r2SCAN meta-GGA run on AgW7 (Cmmm, #65), (010) slab, 8.9 Å thick layer finished: work function = 4.71 eV
DFT-LDA run on Pt2AuGa2 (P4/mbm), (100) surface, 7.4 Å film finished: work function = 5.15 eV
DFT (PBEsol) run on Co (Fm-3m), Be substituting for Co, 1 in 27 finished: substitution energy = -0.26 eV
DFT (PBEsol) run on Cu2NiSi (I-4m2, #119) finished: density of states within about 0.4 eV of the Fermi level = 0.425 states/eV per atom
r2SCAN meta-GGA run on ordered Ba0.25Ca0.75Al2 (Cm, #8), neutral interstitial Ca (Ca_i), calculated in a cell of 36 atoms finished: density of states within about 0.4 eV of the Fermi level = 0.462 states/eV per atom
HSE12s run on bcc tantalum finished: calculated band gap = 0.00 eV; vs experimental value: band gap = 0 eV (a metal, no gap)
HSE06 hybrid DFT run on CoNi3Pt3, slab model of the (010) surface, about 7 Å thick, orientation given in the ordered crystal's axes, with gold in place of the outermost platinum finished: density of states within about 0.2 eV of the Fermi level = 0.310 states/eV per atom, spin polarisation near the Fermi level = -6.73 %, largest spin moment on one atom = 2.394 μB
DFT (PBEsol) run on HfZr2ZnP (Cmc21) finished: calculated band gap = 0.00 eV
r2SCAN+SOC run on Al2BRh6 (Fm-3m, #225), substitutional In impurity at the Al site (In_Al), 1 out of 8 finished: density of states within about 0.4 eV of the Fermi level = 0.713 states/eV per atom
HSE06 hybrid DFT run on MoNTa (P4/nmm, #129), substitutional vanadium impurity at the Ta site, 1 out of 8 finished: density of states within about 0.4 eV of the Fermi level = 0.231 states/eV per atom
DFT (PBEsol) run on BaPtSi3 (I4mm, #107), neutral Pt-site vacancy (V_Pt), calculated in a cell of 25 atoms finished: density of states within about 0.4 eV of the Fermi level = 0.333 states/eV per atom
N12-SX run on BiRuSb (P21/c, #14) finished: calculated band gap = 0.31 eV
r2SCAN meta-GGA run on Al2CaTe4, slab model of the (100) surface, about 12 Å thick, orientation given in the ordered crystal's axes, with selenium in place of the outermost tellurium finished: ionization energy = 6.05 eV
HSE06 hybrid DFT run on Rb2Po3 (Cc) finished: calculated widest gap near the Fermi level = 0.682 eV, calculated gap between filled and empty levels = 0.682 eV
EV93 run on MgMnO6Te (P312, #149), neutral interstitial Te (Te_i), calculated in a cell of 27 atoms (remark: not the ground state) finished: net spin moment of the cell = 7.001 μB, largest spin moment on one atom = 2.518 μB
HSE06 hybrid DFT run on AuIn3 (Pmmn) finished: calculated band gap = 0.00 eV